First-principles data

orthorhombic MnP₂ (space group #58) by r²SCAN => nearest-neighbour spacing d(P–P) 2.24 Å, shortest Mn–P bond length 2.30 Å
mitscherlichite (K₂CuCl₄·2H₂O) by r²SCAN+U => principal EFG component Vzz at the K site 0.116 ×10²¹ V/m², EFG asymmetry parameter η at the K site 0.00, magnitude of the K quadrupole coupling constant 0.170 MHz, highest K NQR frequency 0.085 MHz, principal EFG component Vzz at the Cu site -16.7 ×10²¹ V/m², EFG asymmetry parameter η at the Cu site 0.20
monoclinic MnFe₂Zn₆ (space group #12) by r²SCAN => stiffness coefficient c44 78.7 GPa, stiffness coefficient c55 60.8 GPa, stiffness coefficient c66 15.4 GPa, stiffness coefficient c15 -3.4 GPa, stiffness coefficient c25 -24.8 GPa, stiffness coefficient c35 32.4 GPa
ScMgGe (space group P-62m) by r²SCAN => ΔEf -0.58 eV per atom
monoclinic C₉H₇AgBF₄N₇ (space group #11) by r²SCAN+rVV10 shifted to the HSE06 gap => refractive index extrapolated to infinite wavelength 1.74, ε∞ 3.04, refractive index at a wavelength of 589 nm 1.78, optical anisotropy Δn in the long-wavelength limit 0.402, birefringence at a wavelength of 589 nm 0.453, V-number 23
tetragonal Zr₃SiO₈ (space group #121) by r²SCAN + spin-orbit coupling => energy separation of the spin-split valence bands 0.00 meV, magnitude of the conduction-band spin splitting 0.00 meV
monoclinic RbNa₃Ag₂Bi₂ (space group #6) by r²SCAN+rVV10 => average volume of rubidium atoms by Bader partitioning 28.3 Å3, average volume of sodium atoms by Bader partitioning 11.9 Å3, average volume of silver atoms by Bader partitioning 31.9 Å3, average volume of bismuth atoms by Bader partitioning 56.2 Å3
hexagonal Zr₆NiPb₂ (space group #189) by r²SCAN => occupation n_4d per Zr atom 3.1, occupied Zr 4d band centre relative to EF -1.42 eV, occupation n_3d per Ni atom 8.7, occupied Ni 3d band centre relative to EF -2.57 eV, occupation n_6s per Pb atom 1.4, occupied Pb 6s band centre relative to EF -9.19 eV
monoclinic C₄H₂OS₄ (space group #14) by r²SCAN+rVV10 => hull distance 284 meV atom⁻¹, E_coh 4.61 eV per atom, ρ 2.03 g/cm^3
monoclinic KGaCl₃ (space group #14) by r²SCAN+rVV10 => occupied Cl 3p band centre relative to the VBM -2.25 eV
Ce3CuSnS7 (space group P63) by r²SCAN => linear pressure coefficient of Eg -5.4 meV/GPa, calculated band gap volume deformation potential 0.27 eV, calculated direct band gap deformation potential ∂Eg,dir/∂ln V 0.17 eV, volume scaling exponent of the magnetic moment 0.11, incompressibility K 51.0 GPa
orthorhombic V₂Ru₅As (space group #55) by r²SCAN => V 3d PDOS at EF (states/eV/V atom) 0.35, Ru 4d PDOS at EF (states/eV/Ru atom) 0.41, As 4s PDOS at EF (states/eV/As atom) 0.023, As 4p PDOS at EF (states/eV/As atom) 0.037